Computed values

Task: estimate the PET-OMat-S (machine-learned potential) result for FeCl2 (iron(II) chloride) (P4_2/mnm) (under biaxial strain of -2.4% in the (001) plane) (remark: not the ground state).
Answer: E_strained − E_unstrained 3.981 meV atom⁻¹ and avg. in-plane stress (+ = tension) -1.269 GPa

Task: estimate the PET-OMat-S (machine-learned potential) result for In2Ga5As2Sb5 (Cm) (+1% biaxial strain in the (100) plane).
Answer: E_strained − E_unstrained 1.631 meV atom⁻¹ and avg. in-plane stress (+ = tension) 0.869 GPa

Task: estimate the PBE+D3(BJ) result for TiSnS3Se (P3m1) (ε_biax = -4.5% in the (0001) plane, all other strains zero).
Answer: E_strained − E_unstrained 51.69 meV atom⁻¹ and avg. in-plane stress (+ = tension) -9.239 GPa

Task: estimate the SevenNet-l3i5+D3(BJ) (machine-learned potential) result for SnCl4 (P2/c) (+0.8% biaxial strain in the (001) plane).
Answer: E_strained − E_unstrained 0.236 meV atom⁻¹ and avg. in-plane stress (+ = tension) 0.168 GPa

Task: estimate the GFN1-xTB (tight binding) result for Ga5AlAs6 (R3) (+3.6% biaxial strain in the (0001) plane, other dimensions held).
Answer: E_strained − E_unstrained 23.85 meV atom⁻¹ and avg. in-plane stress (+ = tension) 4.148 GPa

Task: estimate the PET-MAD-S 1.6 (machine-learned potential) result for Nb8C3N5 (Pmmm) (under biaxial strain of +0.5% in the (001) plane).
Answer: E_strained − E_unstrained 0.729 meV atom⁻¹ and avg. in-plane stress (+ = tension) 2.064 GPa

Q: What does EAM (force field) give for AlCu (P-6m2) (-1% [1-100] uniaxial strain)?
A: The E_strained − E_unstrained is 0.528 meV atom⁻¹ and the uniaxial normal stress (compression negative) is -1.307 GPa.

Q: What does PET-OMAD-S (machine-learned potential) give for ordered Ga0.75Al0.25N (Cm) (+2.4% [001] uniaxial strain)?
A: The E_strained − E_unstrained is 5.550 meV atom⁻¹ and the uniaxial normal stress (compression negative) is 6.662 GPa.

Q: What does DFT-PBEsol give for PbSi5 (C2/m) (+3% biaxial strain in the (010) plane)?
A: The E_strained − E_unstrained is 17.50 meV atom⁻¹ and the avg. in-plane stress (+ = tension) is 3.772 GPa.

Task: estimate the SevenNet-0 (machine-learned potential) result for Hf2Ta3WC6 (Cm) (-1% biaxial strain in the (001) plane).
Answer: E_strained − E_unstrained 2.852 meV atom⁻¹ and avg. in-plane stress (+ = tension) -3.986 GPa

Q: What does DFT (LDA) give for AgBiO2 (C2/m) (+2.4% [001] uniaxial strain)?
A: The E_strained − E_unstrained is 2.317 meV atom⁻¹ and the uniaxial normal stress (compression negative) is 1.796 GPa.

Q: What does PET-OMAD-S (machine-learned potential) give for α-Ga2O3 (R-3c) (+1% uniaxial strain along [0001])?
A: The E_strained − E_unstrained is 0.840 meV atom⁻¹ and the uniaxial normal stress (compression negative) is 2.712 GPa.

Q: What does DFT-PBEsol give for ordered Ge0.375Si0.625 (Amm2) (under biaxial strain of +1.5% in the (001) plane)?
A: The E_strained − E_unstrained is 4.281 meV atom⁻¹ and the avg. in-plane stress (+ = tension) is 2.213 GPa.

Q: What does DFT-PBEsol give for Sr2ScNbO6 (I4/m) (+3% [100] uniaxial strain)?
A: The E_strained − E_unstrained is 7.170 meV atom⁻¹ and the uniaxial normal stress (compression negative) is 6.111 GPa.

Task: estimate the PET-OMAD-S (machine-learned potential) result for RhCuAl4 (I422) (-1% [001] uniaxial strain).
Answer: E_strained − E_unstrained 0.647 meV atom⁻¹ and uniaxial normal stress (compression negative) -1.436 GPa

Task: estimate the CHGNet 0.3.0 (machine-learned potential) result for FeGe2 (Fmmm) (+1% biaxial strain in the (110) plane).
Answer: E_strained − E_unstrained 0.729 meV atom⁻¹ and avg. in-plane stress (+ = tension) 0.701 GPa

Task: estimate the rigid-ion Morse (force field) result for anatase-type zirconium dioxide (I4_1/amd) (under biaxial strain of -1% in the (110) plane).
Answer: E_strained − E_unstrained 1.880 meV atom⁻¹ and avg. in-plane stress (+ = tension) -2.119 GPa

Q: What does DFT (LDA) give for Mg2SnSiN4 (I-4) (+1.5% strain along the [100] axis, no transverse cell relaxation)?
A: The E_strained − E_unstrained is 1.838 meV atom⁻¹ and the uniaxial normal stress (compression negative) is 3.512 GPa.

Q: What does DFT-PBEsol give for Ta3NbN4O4 (Cm) (under biaxial strain of +1% in the (001) plane)?
A: The E_strained − E_unstrained is 3.703 meV atom⁻¹ and the avg. in-plane stress (+ = tension) is 4.634 GPa.

Task: estimate the DFT (r2SCAN) result for vacancy-ordered double perovskite cesium tin(IV) chloride (Fm-3m) (under biaxial strain of +1.5% in the (001) plane).
Answer: E_strained − E_unstrained 0.482 meV atom⁻¹ and avg. in-plane stress (+ = tension) 0.263 GPa

Task: estimate the SevenNet-l3i5 (machine-learned potential) result for CoNi2B3 (Amm2) (under biaxial strain of +1% in the (001) plane).
Answer: E_strained − E_unstrained 1.472 meV atom⁻¹ and avg. in-plane stress (+ = tension) 2.917 GPa

Task: estimate the PET-MAD-S 1.6 (machine-learned potential) result for Hf2Au (I4/mmm) (ε_biax = +1.5% in the (001) plane, all other strains zero).
Answer: E_strained − E_unstrained 6.817 meV atom⁻¹ and avg. in-plane stress (+ = tension) 3.512 GPa

Task: estimate the PET-OMat-S (machine-learned potential) result for Al4HfZrC5 (R3m) (under biaxial strain of -1.5% in the (0001) plane).
Answer: E_strained − E_unstrained 7.876 meV atom⁻¹ and avg. in-plane stress (+ = tension) -7.198 GPa

Q: What does DFT-PBE give for MoGeSi (I4mm) (+3% biaxial strain in the (001) plane)?
A: The E_strained − E_unstrained is 30.91 meV atom⁻¹ and the avg. in-plane stress (+ = tension) is 10.96 GPa.

Task: estimate the PET-MAD-S 1.6 (machine-learned potential) result for ZrWB4 (P-6m2) (+1.8% shear strain between [1-100] and [0001]).
Answer: E_strained − E_unstrained 1.814 meV atom⁻¹ and tangential stress 3.248 GPa

Q: What does PET-MAD-S 1.6 (machine-learned potential) give for CsPd2F5 (Imma) (under biaxial strain of +0.75% in the (001) plane)?
A: The E_strained − E_unstrained is 0.401 meV atom⁻¹ and the avg. in-plane stress (+ = tension) is 0.496 GPa.

Task: estimate the PET-OMAD-S (machine-learned potential) result for Ag2InGaS4 (I-4) (under +1.8% shear between [001] and [100]).
Answer: E_strained − E_unstrained 0.508 meV atom⁻¹ and tangential stress 0.409 GPa

Task: estimate the PET-OMat-S (machine-learned potential) result for Ta2WMo2 (I4mm) (under biaxial strain of -1.5% in the (001) plane).
Answer: E_strained − E_unstrained 9.958 meV atom⁻¹ and avg. in-plane stress (+ = tension) -6.513 GPa

Q: What does PBE+D3 give for AgO4I (I-42m) (under biaxial strain of +0.8% in the (001) plane)?
A: The E_strained − E_unstrained is 0.562 meV atom⁻¹ and the avg. in-plane stress (+ = tension) is 0.664 GPa.

Task: estimate the MACE-MPA-0 (machine-learned potential) result for MgCdZnO3 (Imm2) (+3% [100] uniaxial strain).
Answer: E_strained − E_unstrained 3.424 meV atom⁻¹ and uniaxial normal stress (compression negative) 2.633 GPa

Q: What does SevenNet-l3i5 (machine-learned potential) give for a 2D sheet of SnO (stannous oxide) (in-plane strain: -1%, biaxial)?
A: The E_strained − E_unstrained is 1.708 meV atom⁻¹ and the mean in-plane 2D stress (positive = tensile) is -0.737 N/m.

Task: estimate the PET-OMat-S (machine-learned potential) result for Co2WMoO8 (P2) (-3.6% [100] uniaxial strain).
Answer: E_strained − E_unstrained 6.435 meV atom⁻¹ and uniaxial normal stress (compression negative) -5.023 GPa